rutile SnO2 (space group P42/mnm), Zn on Sn's site next to a vacancy of O, charge +1, spin 1/2, about Cs symmetry, nucleus: Sn with 6 O at 2.04 to 2.08 Å, 4.77 Å from the atom with the most spin, mean of 2 alike / DD-PBE0 on HSE06 geometries (remark: the isotropic part lacks core polarization) / isotropic ¹¹⁹Sn hyperfine coupling a: 12.8 MHz / axial ¹¹⁹Sn hyperfine coupling b (A∥ = a + 2b): -1.19 MHz